DFT results

r²SCAN run on non-crystalline Ga-Zn oxide of metal composition Ga:Zn = 5:1, O atom (bonded to 3 Ga and 1 Zn; 3.66 Å from the defect) at an O vacancy with one H 2.4 Å away (charge -1; as H on metal; the missing O was bonded to 3 Ga; the metals nearest to the vacant site are Ga at 1.5 Å, Ga at 1.7 Å, Ga at 2.1 Å, Ga at 3.1 Å and Zn at 3.4 Å) (remark: not checked against measurements; a learned potential made the glass; metals trap two of the electrons; without the cell's charged background, about 0.2 eV higher per unit of positive charge; with the core hole its sign may differ) finished: initial-state ΔBE(O 1s) vs. the O mean in the defect-free film = 0.48 eV, defect-induced initial-state shift in the O 1s binding energy of the same atom = 0.05 eV